Computed values

| Formula | Space group | Theory | Result |
|---|---|---|---|
| LaGdO$_3$ | Pnma | DFT-r2SCAN | hole eff. mass (a direction) 3.0 m0; m$_h$* along c 3.4 m0; hole mass along the b-axis 5.8 m0 |
| Mg2TcO4 | Imm2 | DFT-r2SCAN | m$_h$* along c 2.4 m0; hole mass along the b-axis 6.7 m0; hole eff. mass (a direction) 7.2 m0 |
| Ba$_5$SiSb$_2$ | Pnma | r2SCAN+rVV10 | hole eff. mass (a direction) 0.91 m0; hole mass along the b-axis 0.98 m0; m$_h$* along c 2.5 m0 |
| Sr$_2$AuP | R$\bar{3}$m | r2SCAN+rVV10 | effective mass of holes in the a–b plane 3.7 m0; m$_h$* along c 3.2 m0 |
| NaBr$_3$ | Pnma | r2SCAN+rVV10 | hole eff. mass (a direction) 2.6 m0; m$_h$* along c 5.2 m0; hole mass along the b-axis 5.4 m0 |
| C$_{15}$H$_{11}$BrO$_2$S | P$\bar{1}$ | r2SCAN+rVV10 | hole mass along an axis tilted 28° from [111] 4.1 m0; hole mass along an axis tilted 7° from [1$\bar{1}$1] 4.5 m0; hole mass along an axis tilted 7° from [10$\bar{1}$] 17 m0 |
| AgCuCdSiSe$_4$ | I$\bar{4}$ | DFT-r2SCAN | effective mass of holes in the a–b plane 0.90 m0; m$_h$* along c 0.86 m0 |
| BaRuO$_4$Cl | P$\bar{1}$ | DFT-r2SCAN | hole mass along an axis tilted 14° from [011] 5.6 m0; hole mass along an axis tilted 13° from [01$\bar{1}$] 15 m0; hole effective mass m$_h$* at 3° from the (100) normal 50 m0 |
| Tc$_2$O$_5$F$_4$ | P2$_1$/c | r2SCAN+rVV10 | valence-band hole effective mass at an angle of 3° to the reciprocal axis c* 34 m0 |
| KTl$_2$VF$_6$ | P2$_1$/c | r2SCAN+U | hole effective mass at 12 degrees from the crystallographic a direction 10 m0; valence-band hole effective mass at an angle of 12° to the reciprocal axis c* 36 m0 |
| HfZr$_2$S$_6$ | C2/m | r2SCAN+rVV10 | m$_h$* along [10$\bar{1}$] 0.34 m0; hole mass transverse to that direction 2.7 m0 |
| Tl$_5$PS$_4$Cl$_2$ | Amm2 | r2SCAN+rVV10 | hole eff. mass (a direction) 0.47 m0; m$_h$* along c 0.84 m0; hole mass along the b-axis 1.3 m0 |
| RbAl(NH2)4 | P4/n | r2SCAN+rVV10 | effective mass of holes in the a–b plane 10 m0; m$_h$* along c 1.9 m0 |
| Cs$_2$P$_3$ | Fmmm | r2SCAN+rVV10 | hole mass along the b-axis 0.58 m0; m$_h$* along c 1.0 m0; hole eff. mass (a direction) 2.1 m0 |
| CsLiThF$_6$ | P312 | DFT-r2SCAN | effective mass of holes in the a–b plane 4.5 m0; m$_h$* along c 15 m0 |
| C$_{10}$H$_{21}$Br$_2$N$_3$ | P2$_1$ | r2SCAN+rVV10 | hole mass along an axis tilted 11° from [101] 30 m0; hole mass along the b-axis 31 m0 |
| MnSnF$_4$ | C2 | r2SCAN+U+rVV10 | valence-band hole effective mass at an angle of 17° to the reciprocal axis c* 1.8 m0; hole mass along the b-axis 6.1 m0; hole effective mass at 17 degrees from the crystallographic a direction 21 m0 |
| Cs$_3$RbZn$_2$Sn$_2$ | Pm | DFT-r2SCAN | hole effective mass at 12 degrees from the crystallographic a direction 0.93 m0; hole mass along the b-axis 1.5 m0; valence-band hole effective mass at an angle of 12° to the reciprocal axis c* 3.3 m0 |
| InTaO$_4$ | Pnc2 | DFT-r2SCAN | m$_h$* along c 1.1 m0; hole eff. mass (a direction) 3.1 m0; hole mass along the b-axis 8.9 m0 |
| Cs$_2$Hg$_3$S$_4$ | Ibam | r2SCAN+rVV10 | hole mass along the b-axis 3.6 m0; m$_h$* along c 3.6 m0; hole eff. mass (a direction) 7.1 m0 |
| K3Sc2NpTe6 | C2/m | r2SCAN+rVV10 | hole mass along the b-axis 0.71 m0; hole effective mass at 2 degrees from the crystallographic a direction 0.79 m0; valence-band hole effective mass at an angle of 2° to the reciprocal axis c* 6.7 m0 |
| 4H-SnS$_2$ | - | r2SCAN+rVV10 | effective mass of holes in the a–b plane 3.7 m0; m$_h$* along c 0.62 m0 |
| AcIF$_2$ | P$\bar{3}$m1 | r2SCAN+rVV10 | effective mass of holes in the a–b plane 1.3 m0 |
| CmSF | P4/nmm | DFT-r2SCAN | effective mass of holes in the a–b plane 0.51 m0; m$_h$* along c 13 m0 |